crystal; symmetry; theory; elastic Debye temperature [K]
Co4Pd3Pt; Cm, monoclinic; EAM (force field); 291.0
In2BP3; I-4m2, tetragonal; GGA-PBEsol; 364.2
CsLiTeBr4Cl2; C2, monoclinic; r²SCAN; 116.8
Ca2SnS2O2; Pbam, orthorhombic; MACE-MPA-0 (machine-learned potential); 342.7
Pd5S; P-1, triclinic; GGA-PBEsol; 284.5
TaNb2HfO8; Pmmm; SevenNet-0 (machine-learned potential); 395.6
In2BiSe2S2; Imma, orthorhombic; SevenNet-0 (machine-learned potential); 140.3